Compound; Case; Theory; Remark; Initial-state chemical shift of the yttrium 3d binding energy for one atom 2.1 Å from the centre of the defect, referenced to the perfect lattice [eV]; Initial-state chemical shift of the yttrium 3d binding energy for one atom 2.3 Å from the centre of the defect, referenced to the perfect lattice [eV]; Initial-state chemical shift of the yttrium 3d binding energy for one atom 3.0 Å from the centre of the defect, referenced to the perfect lattice [eV]; Initial-state chemical shift of the yttrium 3d binding energy for one atom 3.9 Å from the centre of the defect, referenced to the perfect lattice [eV]; Initial-state chemical shift of the yttrium 3d binding energy for one atom 4.0 Å from the centre of the defect, referenced to the perfect lattice [eV]; Initial-state chemical shift of the yttrium 3d binding energy for one atom 4.2 Å from the centre of the defect, referenced to the perfect lattice [eV]
bixbyite yttrium oxide; complex of a zirconium substitutional on yttrium and a fluorine substitutional on oxygen (Zr_Y–F_O), charge -2, on the Y site with 6 O at 2.25 to 2.33 Å; DFT (r2SCAN); "such values missed their lab check, which had only other elements; the ground state's spin is unsure"; -0.45; -0.32; -0.58; -0.32; -0.61; -0.25